a Se vacancy with added Cl near the interface of amorphous HfO$_2$ on monolayer WSe$_2$ (1.6 Å inside the WSe$_2$ monolayer, measured from interface 1) was studied in HISS (remark: one site in one model; a metastable level in HSE06; the same calculation in HSE06 missed its lab check), where its CTL (+1/0) referenced to the VBM of single-layer WSe$_2$ equals 1.15 eV.
the product complex of the gas-phase silylation Co(acac)2 + SiH2Cl2 → Co(SiHCl2)(acac) + Hacac (quartet; Hacac: acetylacetone (enol), acac: acetylacetonate) was studied in ωB97M-V//ωB97X-D3(BJ) (remark: not checked against measurements), where its 298 K enthalpy referenced to the isolated reactants equals 57.7 kJ mol⁻¹.
the reaction Ru(CH3C(O)CHC(CH2)O)(acac)* → Ru(acac)* + CH3C(O)CHC(CH2)O* on Al/Ru-terminated RuAl(110) (acac: acetylacetonate) was studied in harmonic transition-state theory on optB88-vdW//rev-vdW-DF2 (remark: the same calculation in rev-vdW-DF2 missed its lab check on barriers; DFT didn't follow the whole path), where its lg(k$_{fwd}$/s⁻¹) at 200 °C equals 1.2, its lg(k$_{fwd}$/s⁻¹) at 300 °C equals 3.5, its lg(k$_{fwd}$/s⁻¹) at 400 °C equals 5.1 and its log₁₀(k_−1/s⁻¹), reverse step, per site with θ = 1 for each reacting adsorbate, T = 300 °C equals -1.4.
Within r²SCAN on HSE06 geometries, a carbon atom occupying an oxygen lattice site paired with a nitrogen atom occupying an oxygen lattice site in monoclinic zirconium oxide [P2$_1$/c, monoclinic] (charge +2, spin 1/2, on the O site with 3 Zr at a mean 2.09 Å and the O site with 3 Zr at a mean 2.09 Å, about C1 symmetry, nucleus: O with 3 Zr at 2.08 to 2.18 Å, 2.64 Å from the atom with the most spin) is found to have an electric quadrupole interaction constant eQV_zz/h of O-17 of 0.63 MHz and a Voronoi spin population of the atom of 0.018 electrons.
Within RPBE on r²SCAN geometries, the recoil ejection of GeCl from the surface of initially bare Ge(100), with buckled dimers (p(2×2)), then modified (added HCl: 3.1 per nm²) (kick along the outward normal to the group GeCl as a whole, which has 3 Ge-Ge bonds to the surface and whose Ge lies 2.03 Å below the highest atom, 1.28 nm² cell at 0 K) (remark: the same calculation in r2SCAN missed its lab check on differences between elements' cohesive energies) is found to have an energy cost of removing a neutral GeCl group with both fragment and surface held rigid of 4.12 eV.
Within DFT-r2SCAN, nickel hopping between interstitial positions in cubic dicopper oxide [Pn$\bar{3}$m, cubic] (path: the lowest for long-range travel, charge +1) (remark: a rival form or path lies close; the supercell may bias an open shell's anisotropy; a doubtful electronic state; not checked against measurements) is found to have a lowest eigenvalue of the saddle-point elastic dipole tensor relative to the orientation-averaged ground state (positive for lattice expansion) of -6.4 eV, a middle eigenvalue of ΔP = P$_{saddle}$ − ⟨P$_{ground}$ state⟩, with ⟨ ⟩ the average over orientations (positive for lattice expansion) of -4.7 eV and a maximum eigenvalue of the elastic dipole difference P$_{saddle}$ − ⟨P$_{gs}$⟩, with ⟨ ⟩ the average over orientations (positive = expansive) of -2.6 eV.
A titanium atom occupying a gallium lattice site paired with a hydrogen interstitial defect in beta-gallia (charge state +1, 6-fold coordinated Ga site, C1 symmetry) was studied in HSE06 at r²SCAN's lattice, where its length of the defect's H-O bond equals 0.978 Å and its H...O separation between the hydrogen of the defect and the closest acceptor it points towards equals 1.903 Å.
Within r²SCAN on HSE06 geometries, a gallium atom occupying a hafnium lattice site paired with a tantalum atom occupying a hafnium lattice site in ordered Hf$_{0.5}$Zr$_{0.5}$O$_2$ [Pc, monoclinic] (polar orthorhombic phase, Hf and Zr in alternate (001) planes, charge +1, spin 1/2, about C1 symmetry, nucleus: O with 2 Zr at 2.04 to 2.15 Å and 1 Hf at 2.14 Å, 2.83 Å from the atom with the most spin) (remark: a lower, rearranged state exists; in a test radical the isotropic part was over 25% off the all-electron value) is found to have a ¹⁷O Fermi contact term of -3.67 MHz and an anisotropic part b of the ¹⁷O hyperfine interaction (A∥ = a$_{iso}$ + 2b) of -3.05 MHz.
the loss of H⁺ and 3 H$_2$O from [Pb(HSO$_4$)(H$_2$O)$_6$]⁺ in water to give [Pb(SO$_4$)(H$_2$O)$_3$] (ligand, in any protonation state: sulfate) was studied in ωB97M-V/SMD//B3LYP-D4 with 12 explicit outer waters (remark: this method missed its lab check; the method's mean absolute error on like measurements is 1.6 log units), where its acid dissociation exponent at 25 °C equals 0.9 and its Δ$_r$G⦵(25 °C) equals 5.0 kJ mol⁻¹.
Within RPBE//rev-vdW-DF2, the surface step HI* + O* → OH* + I* over Si-terminated Mo$_5$Si$_3$(110) (remark: not checked against measurements) is found to have a reaction energy with each species adsorbed separately of -1.40 eV.
Within optB88-vdW//rev-vdW-DF2, CHC* → CH* + C* on N-precovered Ir(111) (5.8 N/nm²) (supercell area of 1.03 nm²) (remark: the same calculation in rev-vdW-DF2 missed its lab check on clean surfaces' barriers) is found to have a reverse reaction barrier with respect to separately adsorbed products of 1.25 eV.
Pb on Mg's site in rutile MgF2 [P42/mnm] was studied in DD-RSH-CAM, where its nearest-neighbour Pb–F distance, charge state -1 equals 2.33 Å, its lead displacement from the lattice site in the -1 charge state equals 0.01 Å, its nearest-neighbour Pb–F distance, charge state -2 equals 2.45 Å and its lead displacement from the lattice site in the -2 charge state equals 0.66 Å.
Within rev-vdW-DF2//r²SCAN+rVV10, the etch step (*O)Si(OH)3 + H2O(g) → *OH + Si(OH)4(g) (H2O breaking the last Si-O back bond; once the site has reacted with 2 H2O) on α-quartz SiO$_2$(10$\bar{1}$0) with 7.6 vicinal silanols per 100 Å² (cell area 1.31 nm²) (remark: not checked against measurements) is found to have an E$_{ads}$ of the reactant (negative if bound) of -0.77 eV, an energy of the separated products relative to the separated reactants of 0.71 eV, a reaction energy before product desorption (relative to isolated reactants) of -0.25 eV and a desorption energy of the gas-phase product of 0.96 eV.
Within rev-vdW-DF2, a 6-atom Sb cluster on bare β-Si3N4(0001) (unreacted with the surface) (remark: the same calculation in r2SCAN+rVV10 missed its lab check; a larger cell may hold a lower, longer shape; the surface is metastable, as it has a lower form; the flat form isn't level) is found to have an energy of the heaped or upright form relative to the flat-lying form of 0.41 eV.
The ligand transfer F* + TiCl4 → Cl* + TiFCl3, which hands Cl to a top Ga atom (originally bonded to 5 F) on (01$\bar{1}$2) GaF$_3$ at the fivefold site (2.01 nm² supercell) was studied in r²SCAN+rVV10 (remark: not checked against measurements), where its lowest bound-state energy found, referenced to the separated reactants equals -2.15 eV.
An O atom (bonded to 2 In and 2 Ga; 2.88 Å from the defect) at interstitial H (charge -1; as a hydroxyl; nearest metals Zn at 2.4 Å, In at 2.7 Å, In at 3.1 Å, Ga at 3.1 Å and Ga at 3.2 Å) in non-crystalline In–Ga–Zn oxide with [In]:[Ga]:[Zn] = 4:1:1 was studied in LAK on r²SCAN geometries (remark: such values missed their lab check; a learned potential made the glass; it may ionize in a larger cell; metals trap two of the electrons, and in HSE06 such forms are almost never as stable as charge +1; includes a lasting rearrangement of the glass), where its ¹⁷O QCC (C_Q) equals -3.32 MHz.
Within LDA on r²SCAN+rVV10 geometries, a shorted capacitor of polar (Pca21) HfO2 (001) between Cu(111) electrodes (8 cation planes thick, fcc Cu strained to fit the film, abrupt single-domain model, polarization counted from cubic fluorite) (remark: the same calculation in HSE06 missed its lab check; the electrode is strained by up to 5.3%) is found to have a hole barrier height for polarization directed toward the interface of 1.77 eV.
Within DFT-r2SCAN, As at the Σ19 (116)[1$\bar{1}$0] symmetric tilt grain boundary in bcc Mo (solute on the Mo site 0.8 Å away from the interface plane, boundary area of 0.61 nm² per solute atom) (remark: this method missed its lab check) is found to have a segregation energy ΔE$_{seg}$ from a bulk Mo substitutional site (negative if bound) of -0.95 eV.
Within CCSD(T)//ωB97X-D3(BJ), the gas-phase dissociative ionization e⁻ + ScCl2(OtBu) → ScCl2 + OtBu⁺ (rearranged) + 2 e⁻ (remark: not checked against measurements) is found to have a thermochemical threshold at 0 K of 11.62 eV.
the aqueous oxidation of the Ge-Si bond of Ge(OH)2-Si on an edge of a ten-atom cage cut from silicon and capped with H, as on a (100) face, with Si elsewhere (a cluster model of SiGe) by HO2⁻ (3 additional explicit water molecules, 1 M etchant, stepwise oxidation) was studied in ωB97M-V/C-PCM//B3LYP-D4 (remark: this method missed its lab check; the change with temperature is unreliable; ωB97M-V's barriers for Ge and SiGe are far above those from measured etch rates), where its lg(k/s⁻¹) per bond from Eyring theory at 80 °C and c(etchant) = 1 mol/L equals 8.4.
Within r²SCAN on r²SCAN+rVV10 geometries, a freestanding (001)-oriented monoclinic Hf$_{0.5}$Zr$_{0.5}$O$_2$ (P21/c) thin film with a thickness of 6 cation layers (Hf–Zr plane-alternated film, 2×1 periodicity, bare, 2 Ga_Hf and 1 V_O per cell of area 53 Å², dopants in the second cation layer on the lower-vacuum-level side of the undoped film) (remark: not checked against measurements; includes a lasting rearrangement of the host) is found to have an E$_{sol}$(Ga) per Ga, β-Ga$_2$O$_3$ absorbed, monoclinic HfO$_2$ expelled of 0.604 eV per Ga and a doping-induced change in the work function difference between faces (initially higher vacuum-level face minus initially lower) of -0.56 eV.
Within TASK, C on Si's site with added H near the interface of nitrided SiO2 on the polar faces of 4H-SiC (5.8 Å inside 4H-SiC at interface 1 with nitrided SiO$_2$ (Si face, (0001))) (remark: one site in one model; the same calculation in HSE06 missed its lab check) is found to have a +1/0 CTL referenced to the 4H-SiC VBM of 1.21 eV and a 0/-1 CTL referenced to the 4H-SiC VBM of 2.39 eV.
Cu(Me-amd)(g) + H(g) → Cu(CH$_3$NC(CH$_3$)NCH$_2$)(g) + H$_2$(g) (Me-amd: N,N'-dimethylacetamidinate) was studied in transition-state theory with Eckart tunneling on PW6B95-D3(BJ)//ωB97X-D3(BJ) (remark: not checked against measurements; in ωB97M-V at 300 °C it's limited by collisions, so only an upper bound; overstated, as the saddle lies below the reactants), where its common logarithm of the high-pressure limiting rate coefficient in cm³ molecule⁻¹ s⁻¹ at 100 °C equals -8.7, its common logarithm of the high-pressure limiting rate coefficient in cm³ molecule⁻¹ s⁻¹ at 200 °C equals -8.6, its common logarithm of the high-pressure limiting rate coefficient in cm³ molecule⁻¹ s⁻¹ at 300 °C equals -8.6 and its common logarithm of the high-pressure limiting rate coefficient in cm³ molecule⁻¹ s⁻¹ at 400 °C equals -8.5.
Within PBEsol ΔSCF on r²SCAN+rVV10 geometries, an F atom (bonded to Mo, and to Hf of the surface) of intact adsorbed MoF6 on OH-terminated m-HfO$_2$(001) (7.6 bridging OH nm⁻²) (coverage = 0.95/nm2) (remark: not checked against measurements; at best metastable, as a reacted form is lower) is found to have an E$_B$(F 1s) − E$_B$(F 1s, F bonded to Mo in MoF$_6$ gas) of -3.11 eV.